1. aluminum nitride (AlN), complex formed by a beryllium substitutional on aluminum and a scandium substitutional on aluminum: HSE charge-state transition level (+/0) referenced to the VBM 0.05 eV, charge-state transition level (+/0) under the CBM 5.55 eV, charge-state transition level (0/-) referenced to the VBM 1.00 eV, charge-state transition level (0/-) under the CBM 4.60 eV
2. silver gold chloride (AgAuCl4) in C2/c, #15, manganese substitutional on silver: r2SCAN+rVV10 with HSE06 band edges number of singly occupied orbitals in the +1 charge state 5, number of singly occupied orbitals in the 0 charge state 4
3. lithium beryllium nitride (LiBeN) in P2_1/c, #14, cobalt substitutional on lithium: r2SCAN with HSE06 band edges zero-phonon line for hole capture in charge state 0 2.09 eV, E_rel (h⁺ capture at q = 0) 0.82 eV, mean energy of the phonons coupled to hole capture by a centre of charge 0 68 meV, HR factor S, lower limit (h⁺ capture, charge state 0) 12.1, classical barrier height E_b for nonradiative h⁺ capture at q = 0 0.49 eV, luminescence band maximum for radiative capture of a hole by the defect with charge 0 1.27 eV
4. tin iridium sulfide (SnIrS3) in P2_1/m, #11: r2SCAN+rVV10 exfoliation energy per unit area 21.8 meV Å⁻², E_exf 51 meV atom⁻¹, interlayer binding energy for an energetically more favourable stacking 23.0 meV Å⁻², single-layer electronic density of states at the Fermi energy 0.27 per eV per atom, monolayer band overlap 0.25 eV
5. magnesium aluminum sulfide (MgAl2S4) in R-3m, #166, aluminum-on-sulfur antisite defect: HSE charge-state transition level (3+/+) referenced to the VBM 1.51 eV, charge-state transition level (3+/+) under the CBM 1.47 eV, charge-state transition level (-/3-) referenced to the VBM 2.65 eV, charge-state transition level (-/3-) under the CBM 0.33 eV
6. La2MgTiO6 in P21/c, Ti vacancy: HSE charge-state transition level (2-/4-) referenced to the VBM 1.69 eV, charge-state transition level (2-/4-) under the CBM 3.25 eV
7. hafnium titanium carbide (Hf2Ti2C3) in C2/m, #12, neutral vacant carbon site, Wyckoff position 2a at (0, 0, 0), C-rich limit: r²SCAN formation energy 2.3 eV
8. α-quartz SiO2, complex formed by a carbon substitutional on oxygen and a zirconium substitutional on silicon: r²SCAN (remark: C_O–Zr_Si(+3) has rearranged away from the named sites; C_O–Zr_Si(+3) may not be converged; C_O–Zr_Si(+2) may not be converged) charge-state transition level (3+/2+) referenced to the VBM 0.25 eV
9. cadmium beryllium sulfide (Cd3BeS4) in I-42m, #121, sulfur self-interstitial, at the allowed chemical potentials that minimize its formation energy: r2SCAN with HSE06 band edges energy of formation for net charge +3 with the electron chemical potential at the VBM 1.31 eV, energy of formation for net charge +2 with the electron chemical potential at the VBM 0.82 eV, energy of formation for net charge +1 with the electron chemical potential at the VBM 0.95 eV, energy of formation for net charge 0 with the electron chemical potential at the VBM 1.60 eV, energy of formation for net charge -2 with the electron chemical potential at the VBM 7.29 eV
10. C10H8Dy2N4O14S in C2/c, #15, vacant carbon site, 8f position, fractional coordinates 0.08, 0.48, 0.09, with the compound's decomposition products as reservoirs: r2SCAN+rVV10 with HSE06 band edges formation energy for E_F in the middle of the band gap 1.66 eV
11. InGaS3 in Cmc21, In on Ga's site: r2SCAN+rVV10 with HSE06 band edges charge-state transition level (+/0) referenced to the VBM 0.10 eV, charge-state transition level (+/0) under the CBM 2.67 eV
12. silver copper aluminum selenide (AgCuAl2Se4) in I-42m, #121, vacant selenium site: r2SCAN with HSE06 band edges zero-phonon line for hole capture in charge state -1 1.06 eV, E_rel (h⁺ capture at q = -1) 0.06 eV, luminescence band maximum for radiative capture of a hole by the defect with charge -1 1.00 eV, emission FWHM at 300 K for hole capture in charge state -1 0.13 eV